DFT results

Hf4GaGeB2 in P-6m2
functional: PET-MAD-S 1.6 (machine-learned potential)
lowest zone-center optical phonon frequency (negative if imaginary): 57.20 1/cm

In4GaP3As2 in Cm
functional: B1WC
computed E_gap: 1.1 eV

Ag2HgGeS2Te2 in Aem2
functional: PET-OMat-S (machine-learned potential)
volume per atom: 28 Å³ per atom

Ni5GaP in P4/mmm, +2% biaxial strain in the (100) plane, other dimensions held
functional: r²SCAN
nearest-neighbor distance averaged over all atoms: 2.327 angstrom
shortest Ni–neighbor distance in the first coordination shell: 2.228 angstrom
distance from nickel to the furthest atom in its first coordination sphere: 2.575 angstrom

HfSnPt2Te8 in P2/m
functional: r²SCAN+rVV10
formation energy per atom: -0.4 eV/atom

La2Ir3CuGa4 in P-4m2
functional: LDA
computed E_gap: 0.0 eV

Pd5Si in C2/m
functional: r²SCAN
volume per atom: 15 Å³ per atom

LiRa2ReO6 in Fm-3m
functional: GGA-PBEsol
bulk elastic modulus: 91 GPa